| Formula | Space group | System | Method | Remark | Result |
|---|---|---|---|---|---|
| diamond cubic Si | - | zinc at a substitutional site adjacent to chromium in an interstitial position, charge +1, spin 3/2, about C3v symmetry, nucleus: Si with 3 Si at 2.36 Å, 1 Zn at 2.55 Å and 1 Cr at 2.61 Å, 2.61 Å from the atom with the most spin, mean of 3 alike | DD-PBE0 on HSE06 geometries | may be spin-contaminated | N↑ − N↓ in the atom's Voronoi cell -0.054 electrons |
| 4H-SiC | - | silicon on the carbon site adjacent to silicon on the carbon site, 4H polytype, charge +1, spin 1/2, on the hexagonal site of C and the hexagonal site of C, about Cs symmetry, nucleus: Si with 3 C at 1.86 to 1.87 Å and 1 Si at 2.22 Å, 2.22 Å from the atom with the most spin, mean of 2 alike | HSE06 hybrid DFT | - | N↑ − N↓ in the atom's Voronoi cell 0.098 electrons; integrated s spin density inside the atomic PAW sphere 0.006 electrons; Np↑ − Np↓ in the atom's PAW sphere 0.044 electrons; integrated d spin density inside the atomic PAW sphere 0.011 electrons |
| monoclinic HfO2 | P21/c | lanthanum-for-hafnium substitution adjacent to a lutetium-for-hafnium substitution, charge -1, spin 1/2, about C1 symmetry, nucleus: Hf with 7 O at 2.01 to 2.32 Å, 2.07 Å from the atom with the most spin | HSE06 hybrid DFT | this charge is never the stable one | N↑ − N↓ in the atom's Voronoi cell -0.015 electrons; integrated s spin density inside the atomic PAW sphere -0.001 electrons; Np↑ − Np↓ in the atom's PAW sphere -0.001 electrons; integrated d spin density inside the atomic PAW sphere -0.015 electrons |
| HfSiO4 | I41/amd | silicon on the hafnium site adjacent to a titanium-for-hafnium substitution, charge -1, spin 1/2, about Cs symmetry, nucleus: Si with 4 O at 1.63 to 1.65 Å, 3.12 Å from the atom with the most spin | HSE06 hybrid DFT | - | N↑ − N↓ in the atom's Voronoi cell 0.001 electrons; integrated s spin density inside the atomic PAW sphere 0.001 electrons; Np↑ − Np↓ in the atom's PAW sphere 0.001 electrons |
| cubic diamond (C) | - | nitrogen at a substitutional site adjacent to silicon at a substitutional site, charge 0, spin 1/2, about Cs symmetry, nucleus: N with 2 C at 1.44 Å and 1 Si at 1.65 Å, part of the defect, 2.04 Å from the atom with the most spin | r²SCAN on HSE06 geometries | - | N↑ − N↓ in the atom's Voronoi cell 0.173 electrons |
| cassiterite (SnO2) | - | nickel-for-tin substitution, charge +1, spin 1/2, about C2v symmetry, nucleus: Sn with 6 O at 2.02 to 2.30 Å, 2.3 Å from the atom with the most spin, mean of 2 alike | HSE06 hybrid DFT | - | N↑ − N↓ in the atom's Voronoi cell -0.006 electrons; integrated s spin density inside the atomic PAW sphere -0.002 electrons; Np↑ − Np↓ in the atom's PAW sphere -0.005 electrons; integrated d spin density inside the atomic PAW sphere -0.002 electrons |
| ordered Hf0.5Zr0.5O2 | Pc | aluminum-for-zirconium substitution adjacent to a nitrogen-for-oxygen substitution, polar orthorhombic phase, Hf and Zr in alternate (001) planes, charge +3, spin 1/2, on the O site with 1 Hf and 2 Zr at a mean 2.11 Å, about C1 symmetry, nucleus: Hf with 7 O at 2.06 to 2.30 Å, 3.1 Å from the atom with the most spin | r²SCAN on HSE06 geometries | - | N↑ − N↓ in the atom's Voronoi cell 0.011 electrons |
| cubic Y2O3 | - | iron-for-yttrium substitution, charge +2, spin 3/2, on the Y site with 6 O at a mean 2.28 Å, about S6 symmetry, nucleus: Y with 6 O at 2.21 to 2.42 Å, 3.47 Å from the atom with the most spin, mean of 6 alike | DD-PBE0 on HSE06 geometries | - | N↑ − N↓ in the atom's Voronoi cell 0.004 electrons |
| sapphire (Al2O3) | - | hafnium-for-aluminum substitution adjacent to a vacancy on the aluminum sublattice, charge +1, spin 3/2, about C1 symmetry, nucleus: Hf with 6 O at 1.92 to 2.25 Å, part of the defect, 4.34 Å from the atom with the most spin | PBEsol on HSE06 geometries | the ground state is unsure | N↑ − N↓ in the atom's Voronoi cell 0.001 electrons |
| wurtzite AlN | P63mc | oxygen-for-nitrogen substitution adjacent to a scandium-for-aluminum substitution, charge 0, spin 1/2, about C1 symmetry, nucleus: Sc with 3 N at 2.02 to 2.13 Å and 1 O at 2.14 Å, part of the defect and with the most spin | DD-PBE0 on HSE06 geometries | - | N↑ − N↓ in the atom's Voronoi cell 0.374 electrons |
| rock salt MgO | - | fluorine-for-oxygen substitution adjacent to a vacancy on the magnesium sublattice, charge +1, spin 1, about Cs symmetry, nucleus: F with 5 Mg at 2.08 to 2.20 Å, part of the defect, 4.32 Å from the atom with the most spin | HSE06 hybrid DFT | HSE06, which gave the structure, may spread the hole too far | N↑ − N↓ in the atom's Voronoi cell -0.001 electrons; Np↑ − Np↓ in the atom's PAW sphere 0.001 electrons |
| zinc-blende SiGe | F-43m | interstitial vanadium (V, which isn't a vacancy), an ordered alloy, charge +1, spin 2, about Td symmetry, nucleus: Ge with 4 Si at 2.40 to 2.46 Å and 1 V at 2.81 Å, 2.81 Å from the atom with the most spin, mean of 6 alike | r²SCAN on HSE06 geometries | the ground state is unsure; a mean over unlike nuclei or directions | N↑ − N↓ in the atom's Voronoi cell 0.069 electrons |
| zinc-blende GaP | F-43m | Te on P's site next to interstitial H, charge +1, spin 1/2, about Cs symmetry, nucleus: Ga with 4 P at 2.34 to 2.38 Å and 1 H at 2.56 Å, 3.92 Å from the atom with the most spin, mean of 2 alike | HSE06 hybrid DFT | this charge is never the stable one | N↑ − N↓ in the atom's Voronoi cell 0.034 electrons; integrated s spin density inside the atomic PAW sphere 0.015 electrons; Np↑ − Np↓ in the atom's PAW sphere 0.021 electrons; integrated d spin density inside the atomic PAW sphere 0.002 electrons |
| alpha-quartz SiO2 | P3221 | S on O's site next to Zr on Si's site, charge -1, spin 1/2, about C1 symmetry, nucleus: Zr with 3 O at 1.97 to 2.00 Å and 1 S at 2.47 Å, part of the defect and with the most spin | HSE06 hybrid DFT | - | N↑ − N↓ in the atom's Voronoi cell 0.646 electrons; integrated s spin density inside the atomic PAW sphere 0.075 electrons; Np↑ − Np↓ in the atom's PAW sphere 0.001 electrons; integrated d spin density inside the atomic PAW sphere 0.385 electrons; Nf↑ − Nf↓ in the atom's PAW sphere 0.001 electrons |
| zinc blende InP | F-43m | sulfur-for-phosphorus substitution adjacent to a vacancy on the phosphorus sublattice, charge +1, spin 1/2, about C1 symmetry, nucleus: In with 3 P at 2.56 to 2.62 Å and 1 In at 3.23 Å, 4.08 Å from the atom with the most spin | r²SCAN on HSE06 geometries | this charge is never the stable one | N↑ − N↓ in the atom's Voronoi cell 0.130 electrons |
| monoclinic ZrO2 | P21/c | germanium-for-zirconium substitution adjacent to a niobium-for-zirconium substitution, charge -2, spin 1/2, about C1 symmetry, nucleus: Nb with 7 O at 2.00 to 2.28 Å, part of the defect and with the most spin | DD-PBE0 on HSE06 geometries | - | N↑ − N↓ in the atom's Voronoi cell 0.748 electrons |
| wurtzite GaN | - | fluorine-for-nitrogen substitution adjacent to a manganese-for-gallium substitution, charge +1, spin 5/2, about Cs symmetry, nucleus: F with 3 Ga at 2.14 to 2.22 Å and 1 Mn at 2.29 Å, part of the defect, 2.29 Å from the atom with the most spin | HSE06 hybrid DFT | - | N↑ − N↓ in the atom's Voronoi cell 0.060 electrons; integrated s spin density inside the atomic PAW sphere 0.003 electrons; Np↑ − Np↓ in the atom's PAW sphere 0.020 electrons |
| zincite (ZnO) | - | bismuth-for-zinc substitution, charge +2, spin 1/2, about C3v symmetry, nucleus: Bi with 4 O at 2.10 to 2.11 Å, part of the defect, 2.1 Å from the atom with the most spin | DD-PBE0 on HSE06 geometries | - | N↑ − N↓ in the atom's Voronoi cell 0.140 electrons |
| hexagonal La2O3 | P-3m1 | Al on La's site next to Ge on La's site, charge 0, spin 1/2, about C1 symmetry, nucleus: La with 7 O at 2.34 to 2.76 Å, 3.8 Å from the atom with the most spin, mean of 2 alike | DD-PBE0 on HSE06 geometries | this charge is never the stable one | N↑ − N↓ in the atom's Voronoi cell 0.005 electrons |
| β-Si3N4 | P63/m | hafnium-for-silicon substitution adjacent to a vacancy on the nitrogen sublattice, charge -2, spin 1/2, on the N site with 3 Si at a mean 1.74 Å, about Cs symmetry, nucleus: Hf with 3 N at 2.06 to 2.07 Å, part of the defect and with the most spin | DD-PBE0 on HSE06 geometries | - | N↑ − N↓ in the atom's Voronoi cell 0.456 electrons |
| sinoite (Si2N2O) | - | aluminum-for-silicon substitution adjacent to a boron-for-silicon substitution, charge +1, spin 3/2, about C1 symmetry, nucleus: B with 1 O at 1.43 Å and 3 N at 1.54 to 1.66 Å, part of the defect, 1.59 Å from the atom with the most spin | r²SCAN on HSE06 geometries | - | N↑ − N↓ in the atom's Voronoi cell -0.028 electrons |
| zinc-blende GaAs | F-43m | Pd on Ga's site, charge 0, spin 3/2, about Td symmetry, nucleus: Ga with 4 As at 2.45 Å, 6.92 Å from the atom with the most spin, mean of 12 alike | HSE06 hybrid DFT | the ground state is unsure | N↑ − N↓ in the atom's Voronoi cell 0.001 electrons |
| α-quartz GeO2 | P3121 | yttrium-for-germanium substitution, charge 0, spin 1/2, about C1 symmetry, nucleus: Ge with 4 O at 1.74 Å, 3.69 Å from the atom with the most spin | HSE06 hybrid DFT | a lower, rearranged state exists | N↑ − N↓ in the atom's Voronoi cell 0.000 electrons |